Calculated properties

According to LAK, TaAlB$_4$ (Pmmm, #47) has a mean density of states in a window of roughly ±0.2 eV centred on E$_F$ of 0.165 states/eV per atom.